LaPd2Si2 (I4/mmm) by CHGNet 0.3.0 (machine-learned potential) -> volume 19 Å³/atom
WNbSe₄ (P6̄m2) by LDA (VWN) -> density of states within about 0.2 eV of the Fermi level 0.484 states/eV per atom
ordered Mo₀.₇₅W₀.₂₅S₂ (Pmm2), (010)-plane biaxial strain: +1.6% by rev-vdW-DF2 -> calculated smallest direct gap 1.290 eV
rhombohedral cesium germanium tribromide, (0001)-plane biaxial strain: -2% by GGA-PBE -> lowest optical phonon at the zone centre (negative if imaginary) 20.65 cm⁻¹
cubic perovskite STO by B3LYP -> calculated band gap 3.5 eV [measured: band gap = 3.2 eV (bulk)]
GaN (Fm-3m), on the lattice of AlN by HSE03 -> calculated smallest direct gap 5.813 eV [measured: unstrained GaN (hexagonal, P63mc): band gap = 3.36 eV (300 K)]
Cd₃SSeTe (Cm) by Stillinger-Weber (force field) -> shear modulus (Hill average) 27.58 GPa, Young's modulus (Hill average) 69.93 GPa
HfZrN2 (C2/m), -1.5% uniaxial strain along [001] by PET-MAD-S 1.6 (machine-learned potential) -> energy relative to the unstrained cell 3.540 meV/atom, uniaxial stress, positive in tension -6.552 GPa